Relaxed structures from a DFT study of Al on In's site at the P core of the 30° Shockley partial in InP (F-43m)

They can include metastable forms and reference structures, such as a clean host or a free molecule. Learned potentials proposed many of the starting structures, and made any amorphous part.

The defect in the dipole's cell (AlIn287P288), relaxed in r2SCAN:
576
Lattice="22.3452 -20.4671 0.9988 21.172 20.4671 -0.9253 0 0 16.707" pbc="T T T"
P 13.01 9.785 -0.399
P 27.549 9.82 -0.25
In 15.436 10.624 -0.272
In 29.946 10.717 -0.339
P 17.893 6.381 -0.223
P 25.159 6.394 -0.184
In 20.307 7.227 -0.185
In 27.558 7.267 -0.248
P 20.291 9.785 -0.203
In 22.705 10.64 -0.198
P 15.468 13.193 -0.25
P 22.721 13.195 -0.162
In 17.896 14.038 -0.17
In 25.134 14.058 -0.198
P 22.816 2.976 -0.097
In 17.945 3.821 -0.149
In 25.212 3.839 -0.124
P 17.96 16.601 -0.076
P 25.161 16.607 -0.113
In 20.392 17.467 -0.051
In 22.945 0.422 0.042
P 13.333 -0.463 0.075
In 27.998 -2.997 0.249
In 13.44 -3.014 0.254
P 30.525 -7.242 0.401
P 11.108 -4.028 0.429
P 32.964 -3.757 0.379
Al 11.145 -6.398 0.456
In 32.943 -6.355 0.493
P 8.889 -7.204 0.615
In 6.394 -2.968 0.752
In 35.415 -3.021 0.813
P 6.515 -0.423 0.942
In 4.159 0.437 0.969
P 42.923 -0.44 1.127
P 35.715 -0.454 1.187
In 40.545 0.434 1.182
P 4.425 2.989 1.254
In 6.897 3.776 1.345
P 6.933 6.354 1.444
In 35.991 3.944 1.475
P 35.98 6.474 1.543
In 33.552 0.682 1.588
In 9.367 7.18 1.623
P 11.88 2.907 1.743
P 33.569 3.163 1.699
In 31.148 7.312 1.715
P 31.135 9.849 1.736
In 11.795 10.65 1.672
P 9.801 -0.599 1.757
P 14.244 6.373 1.77
P 28.765 6.414 1.84
P 16.657 9.785 1.827
In 26.319 10.647 1.841
In 14.277 3.804 1.852
In 28.794 3.866 1.882
P 21.526 6.38 1.91
In 16.663 7.221 1.854
In 23.932 7.235 1.9
P 23.913 9.788 1.887
In 19.078 10.632 1.883
P 19.103 13.193 1.918
P 26.341 13.194 1.869
In 21.524 14.049 1.935
P 19.177 2.976 1.958
P 26.422 2.975 1.972
In 21.584 3.824 1.976
P 21.579 16.607 2.028
In 24.002 17.479 1.998
P 16.895 -0.421 2.14
P 24.192 -0.441 2.127
P 31.389 -0.432 2.1
In 19.299 0.423 2.116
In 26.583 0.424 2.105
In 12.057 0.355 2.154
P 19.53 -17.475 2.292
In 21.95 -16.615 2.254
P 22.01 -14.056 2.339
P 19.581 -7.228 2.35
In 21.993 -6.388 2.341
P 21.932 -3.834 2.263
In 17.058 -2.97 2.276
In 24.341 -2.995 2.279
In 17.223 -13.165 2.387
In 24.434 -13.211 2.353
P 17.206 -10.621 2.416
P 24.45 -10.649 2.379
In 19.617 -9.78 2.372
In 26.876 -9.818 2.429
P 12.258 -7.16 2.436
P 26.863 -7.25 2.395
In 14.695 -6.364 2.402
P 14.661 -3.815 2.363
P 29.251 -3.833 2.372
In 31.679 -2.994 2.43
In 12.35 -9.72 2.518
In 29.285 -6.407 2.471
In 9.93 -2.986 2.5
P 31.728 -10.7 2.572
P 34.16 -7.231 2.611
In 7.58 -6.413 2.699
In 36.596 -6.419 2.829
P 7.555 -3.885 2.806
P 36.645 -3.843 2.914
In 39.096 -3.012 3.012
In 7.893 0.373 3.044
P 3.002 -0.429 3.088
P 39.288 -0.447 3.238
In 0.615 0.432 3.156
In 36.938 0.485 3.305
P 8.116 2.926 3.459
P 37.105 3.024 3.556
In 34.772 7.318 3.638
P 10.585 6.305 3.742
In 10.573 3.711 3.76
In 32.323 3.963 3.806
P 32.362 6.487 3.795
In 12.999 7.198 3.839
P 13.008 9.78 3.781
In 29.924 10.676 3.836
In 27.544 7.256 3.93
P 27.525 9.802 3.925
In 15.432 10.629 3.904
P 15.46 13.201 3.928
P 15.525 2.968 3.974
P 29.99 3.011 3.987
In 17.942 3.816 4.032
In 25.202 3.833 4.05
P 17.889 6.376 3.956
P 25.148 6.385 3.988
In 20.305 7.225 3.993
P 20.292 9.783 3.973
In 22.706 10.639 3.979
P 22.731 13.196 4.013
In 17.89 14.041 4.005
In 25.148 14.057 3.973
P 22.81 2.97 4.071
P 17.946 16.605 4.099
P 25.181 16.612 4.072
In 20.379 17.467 4.122
P 27.786 -0.452 4.218
P 20.566 -0.436 4.189
In 15.643 0.416 4.221
In 22.957 0.418 4.19
In 30.138 0.476 4.161
P 23.138 -17.474 4.339
In 25.573 -16.625 4.345
In 20.701 -2.987 4.336
P 13.224 -0.428 4.343
In 18.357 -16.599 4.391
P 25.634 -14.063 4.444
In 20.813 -13.197 4.432
P 23.211 -7.24 4.436
In 18.347 -6.384 4.426
P 18.3 -3.833 4.352
P 25.575 -3.847 4.385
In 27.991 -3.007 4.435
P 18.395 -14.045 4.468
In 28.068 -13.235 4.517
P 28.09 -10.664 4.532
P 20.818 -10.64 4.46
In 15.99 -9.775 4.505
In 23.236 -9.799 4.463
P 15.936 -7.229 4.472
In 25.631 -6.409 4.471
In 13.453 -2.971 4.46
P 13.577 -10.608 4.574
In 30.517 -9.824 4.641
P 30.522 -7.241 4.583
In 11.116 -6.34 4.618
P 32.966 -3.769 4.58
In 32.945 -6.367 4.678
P 11.049 -3.777 4.676
P 8.739 -7.253 4.798
In 6.431 -3.005 4.932
In 35.414 -3.007 5.002
P 6.658 -0.449 5.136
In 4.253 0.426 5.176
P 42.875 -0.437 5.282
In 40.491 0.438 5.347
P 35.683 -0.437 5.369
P 4.436 2.985 5.436
In 6.884 3.813 5.52
P 6.929 6.379 5.62
In 35.978 3.945 5.672
P 35.968 6.478 5.72
In 9.367 7.188 5.802
In 33.525 0.683 5.887
P 11.835 2.88 5.936
P 33.554 3.166 5.893
In 31.137 7.304 5.898
P 31.132 9.838 5.909
In 11.795 10.651 5.851
In 14.264 3.78 6.037
P 14.23 6.353 5.952
P 28.753 6.408 6.014
In 16.653 7.21 6.031
P 16.651 9.777 5.999
In 26.312 10.635 6.024
P 19.193 2.976 6.13
P 26.405 2.969 6.144
In 28.775 3.864 6.079
P 21.529 6.378 6.086
In 23.934 7.229 6.078
P 23.906 9.781 6.066
In 19.073 10.626 6.057
P 19.101 13.188 6.088
P 26.308 13.182 6.064
In 21.523 14.046 6.106
In 21.597 3.824 6.153
P 21.571 16.604 6.196
In 23.991 17.477 6.173
P 16.979 -0.436 6.261
P 24.158 -0.45 6.294
P 31.357 -0.447 6.283
In 19.364 0.425 6.264
In 26.539 0.418 6.28
In 21.94 -16.615 6.433
P 21.923 -3.839 6.436
In 17.095 -2.985 6.439
P 19.515 -17.474 6.473
P 22.002 -14.056 6.517
In 24.426 -13.21 6.531
In 19.609 -9.782 6.547
P 19.567 -7.231 6.519
In 21.981 -6.394 6.514
P 14.711 -3.857 6.506
In 24.332 -3.002 6.455
In 12.095 0.379 6.536
In 17.213 -13.167 6.566
P 17.196 -10.621 6.59
P 24.443 -10.649 6.557
In 26.87 -9.82 6.614
P 26.856 -7.253 6.576
In 14.75 -6.404 6.583
P 29.24 -3.837 6.557
In 31.669 -3.006 6.63
In 12.375 -9.809 6.686
P 12.355 -7.274 6.657
In 29.278 -6.411 6.655
P 31.728 -10.696 6.75
P 34.161 -7.233 6.794
In 7.54 -6.438 6.912
In 9.935 -3.103 6.906
In 36.592 -6.404 7.009
P 7.531 -3.902 7.024
P 36.631 -3.829 7.105
In 39.083 -3.003 7.189
P 2.979 -0.428 7.231
In 0.593 0.434 7.292
In 7.665 0.421 7.342
P 39.255 -0.439 7.413
In 36.888 0.476 7.544
P 8.089 2.951 7.631
P 9.939 -0.64 7.768
P 37.086 3.026 7.75
In 34.767 7.295 7.839
P 10.576 6.307 7.921
In 10.566 3.717 7.968
In 32.316 3.958 8.016
P 32.348 6.486 7.971
In 12.995 7.198 8.02
P 13.007 9.779 7.959
In 29.915 10.651 8.015
P 15.56 2.972 8.144
P 17.898 6.387 8.13
In 27.544 7.238 8.117
P 20.289 9.785 8.15
P 27.518 9.785 8.105
In 15.432 10.627 8.078
P 15.464 13.197 8.096
P 29.978 3.001 8.158
In 17.967 3.832 8.203
In 25.21 3.826 8.239
P 25.146 6.377 8.168
In 20.313 7.229 8.169
In 22.702 10.635 8.158
P 22.709 13.189 8.195
In 17.894 14.038 8.178
In 25.119 14.047 8.165
In 30.09 0.461 8.331
P 22.816 2.968 8.253
P 17.95 16.6 8.264
P 25.141 16.596 8.253
In 20.379 17.467 8.294
P 27.733 -0.456 8.378
P 20.567 -0.433 8.376
In 15.86 0.434 8.366
In 22.96 0.415 8.378
P 23.133 -17.476 8.512
In 25.568 -16.624 8.525
P 18.309 -3.835 8.535
In 20.707 -2.985 8.516
P 13.529 -0.489 8.458
In 18.333 -16.6 8.573
P 25.631 -14.063 8.618
P 18.384 -14.044 8.648
In 20.802 -13.197 8.61
P 20.807 -10.64 8.637
In 23.226 -9.801 8.641
P 23.197 -7.243 8.614
In 18.362 -6.387 8.614
P 25.56 -3.853 8.563
In 13.55 -3.041 8.622
In 27.973 -3.003 8.617
In 28.067 -13.243 8.708
P 28.089 -10.671 8.714
In 15.989 -9.786 8.692
P 15.958 -7.24 8.674
In 25.618 -6.413 8.651
P 13.581 -10.633 8.775
In 30.515 -9.825 8.821
P 30.522 -7.244 8.762
In 11.186 -6.562 8.818
P 11.231 -4.056 8.834
P 32.973 -3.766 8.763
In 32.943 -6.357 8.858
P 8.746 -7.282 8.98
In 6.368 -2.993 9.131
In 35.415 -2.934 9.195
P 6.431 -0.446 9.37
P 42.893 -0.437 9.439
In 4.09 0.446 9.384
In 40.514 0.435 9.493
P 35.582 -0.383 9.575
P 4.412 2.991 9.623
In 6.882 3.781 9.731
P 6.928 6.355 9.81
In 35.92 3.918 9.872
P 35.963 6.462 9.918
P 9.994 -0.66 10.022
In 9.363 7.181 9.988
In 11.793 10.651 10.029
P 11.899 2.904 10.09
P 33.517 3.134 10.057
P 14.248 6.374 10.124
In 31.135 7.306 10.076
P 31.134 9.837 10.089
In 14.303 3.809 10.206
P 28.759 6.39 10.197
In 16.667 7.224 10.208
P 16.656 9.787 10.176
P 23.912 9.786 10.243
In 19.076 10.632 10.237
In 26.318 10.643 10.202
P 26.322 13.192 10.238
P 19.199 2.981 10.31
P 26.422 2.967 10.332
In 21.602 3.828 10.332
In 28.808 3.839 10.28
P 21.533 6.383 10.264
In 23.94 7.233 10.258
P 19.097 13.192 10.27
In 21.517 14.045 10.294
P 31.255 -0.46 10.392
P 21.554 16.602 10.377
In 23.971 17.471 10.361
P 17.012 -0.431 10.486
P 24.165 -0.447 10.486
In 12.27 0.38 10.483
In 19.39 0.431 10.471
In 26.552 0.415 10.47
P 19.514 -17.477 10.641
In 21.933 -16.614 10.606
P 21.921 -3.838 10.62
In 17.119 -2.983 10.628
In 24.33 -3 10.636
P 21.999 -14.056 10.69
In 24.424 -13.214 10.708
P 24.439 -10.653 10.733
In 19.604 -9.784 10.73
P 19.565 -7.231 10.714
In 21.979 -6.393 10.699
P 14.741 -3.864 10.717
P 29.221 -3.853 10.731
In 33.493 0.669 10.689
In 17.201 -13.173 10.751
P 17.193 -10.625 10.779
In 26.866 -9.827 10.793
P 26.847 -7.262 10.751
In 14.761 -6.41 10.781
In 29.267 -6.417 10.829
In 31.634 -2.972 10.777
P 31.726 -10.701 10.928
In 12.387 -9.836 10.901
P 12.38 -7.31 10.929
In 9.999 -3.119 10.856
P 34.162 -7.232 10.969
In 7.554 -6.412 11.086
In 36.596 -6.41 11.175
P 7.574 -3.872 11.17
P 36.654 -3.842 11.259
In 39.104 -3.01 11.362
P 2.901 -0.439 11.444
In 7.882 0.322 11.408
In 0.539 0.44 11.493
P 39.343 -0.457 11.574
In 36.965 0.389 11.654
P 8.16 2.88 11.796
P 37.093 2.967 11.909
In 34.769 7.314 12.028
In 10.612 3.697 12.139
P 10.589 6.295 12.091
P 13.008 9.779 12.134
In 32.375 4.004 12.178
P 32.348 6.525 12.16
In 13 7.199 12.196
In 29.923 10.67 12.191
P 15.554 2.975 12.323
P 30.039 2.973 12.345
P 17.9 6.386 12.308
P 25.154 6.382 12.347
In 20.314 7.231 12.346
In 27.552 7.247 12.288
P 20.295 9.789 12.327
P 27.526 9.795 12.281
In 15.432 10.626 12.256
In 22.709 10.642 12.336
P 15.46 13.195 12.273
In 25.147 14.06 12.347
P 22.819 2.971 12.434
In 17.963 3.828 12.381
In 25.213 3.828 12.414
P 22.729 13.197 12.373
In 17.887 14.037 12.36
P 25.175 16.609 12.418
In 15.759 0.425 12.537
In 30.119 0.398 12.523
P 17.944 16.598 12.453
In 20.371 17.465 12.479
P 27.739 -0.455 12.585
P 13.39 -0.45 12.616
P 20.582 -0.432 12.578
In 22.972 0.42 12.571
P 23.122 -17.472 12.689
In 18.318 -16.614 12.741
In 25.559 -16.62 12.713
P 25.558 -3.853 12.744
P 18.313 -3.832 12.731
In 20.711 -2.984 12.704
P 18.388 -14.056 12.822
P 25.629 -14.059 12.798
In 20.802 -13.201 12.786
P 20.809 -10.643 12.815
In 23.227 -9.802 12.818
P 23.201 -7.243 12.793
In 18.353 -6.383 12.808
In 25.621 -6.412 12.827
In 13.502 -3.001 12.778
In 27.971 -3.004 12.791
In 28.07 -13.25 12.893
P 28.093 -10.675 12.89
In 15.992 -9.775 12.88
P 15.944 -7.231 12.888
P 30.528 -7.239 12.933
P 32.983 -3.74 12.913
P 13.586 -10.615 12.999
In 30.517 -9.821 12.997
In 11.163 -6.437 13.017
In 32.945 -6.335 13.025
P 11.145 -3.911 12.969
P 8.751 -7.261 13.155
In 6.41 -2.955 13.289
In 35.452 -2.984 13.356
P 6.552 -0.419 13.484
In 4.182 0.42 13.506
In 33.591 0.662 13.497
P 42.873 -0.442 13.646
In 40.501 0.433 13.698
P 35.833 -0.473 13.79
P 4.432 2.976 13.786
In 6.916 3.725 13.891
In 35.958 3.922 14.01
P 6.941 6.318 13.975
P 35.983 6.462 14.088
P 9.808 -0.628 14.202
P 33.575 3.109 14.23
In 9.366 7.172 14.154
In 11.791 10.651 14.201
P 11.887 2.894 14.279
P 14.246 6.368 14.301
In 31.138 7.321 14.262
P 31.133 9.853 14.272
In 14.284 3.797 14.386
In 28.813 3.847 14.407
P 21.534 6.384 14.441
P 28.764 6.401 14.372
In 16.663 7.221 14.384
In 23.941 7.237 14.433
P 16.656 9.785 14.353
P 23.918 9.79 14.42
In 19.077 10.631 14.413
In 26.324 10.65 14.378
P 19.1 13.191 14.446
P 26.35 13.196 14.422
P 19.192 2.98 14.489
P 26.428 2.974 14.509
In 21.596 3.828 14.509
In 21.52 14.048 14.464
In 23.989 17.479 14.521
P 16.961 -0.427 14.649
P 31.491 -0.378 14.602
In 19.349 0.428 14.643
P 21.57 16.605 14.551
P 24.17 -0.442 14.682
In 12.059 0.333 14.678
In 26.557 0.422 14.663
P 19.512 -17.477 14.814
In 21.931 -16.613 14.783
P 21.925 -3.834 14.807
In 17.084 -2.977 14.804
In 24.334 -2.995 14.818
P 22.003 -14.054 14.867
In 17.217 -13.168 14.922
In 24.425 -13.206 14.885
P 24.446 -10.645 14.908
In 19.613 -9.78 14.909
P 19.577 -7.228 14.893
P 26.864 -7.248 14.925
In 21.988 -6.389 14.877
P 14.695 -3.835 14.884
P 29.256 -3.827 14.896
In 31.67 -2.921 14.932
P 17.204 -10.621 14.959
In 26.874 -9.816 14.965
In 14.706 -6.379 14.975
In 29.286 -6.397 14.999
P 31.727 -10.707 15.1
In 12.361 -9.75 15.089
P 34.159 -7.231 15.138
In 9.951 -2.989 15.08
P 12.284 -7.204 15.193
In 7.588 -6.4 15.278
P 7.558 -3.872 15.35
In 36.598 -6.428 15.361
P 36.658 -3.863 15.449
In 39.1 -3.008 15.55
P 2.949 -0.43 15.584
In 7.991 0.304 15.677
In 0.577 0.437 15.661
P 39.343 -0.453 15.798
In 36.99 0.467 15.851
P 8.149 2.891 16.003
P 37.116 3.014 16.083
In 34.771 7.319 16.179
In 10.592 3.714 16.306
In 32.357 3.951 16.292
P 10.59 6.309 16.268
P 32.364 6.484 16.328
In 13.001 7.204 16.368
P 15.538 2.963 16.501
P 30.015 3.01 16.515
In 30.188 0.465 16.631
P 27.817 -0.441 16.747
In 15.704 0.406 16.71
P 20.546 -0.426 16.757
P 23.132 -17.472 16.86
In 18.354 -16.601 16.921
In 25.572 -16.623 16.87
P 18.29 -3.821 16.907
P 25.582 -3.841 16.917
In 20.694 -2.979 16.88
P 25.634 -14.061 16.968
P 18.401 -14.047 16.999
In 28.077 -13.254 17.046
In 20.815 -13.196 16.964
P 20.822 -10.639 16.992
In 15.99 -9.766 17.049
In 23.238 -9.796 16.995
P 15.949 -7.219 17.042
P 23.215 -7.238 16.969
In 18.355 -6.374 16.975
In 25.634 -6.403 17
P 28.094 -10.677 17.059
P 13.581 -10.606 17.151
In 30.518 -9.827 17.169
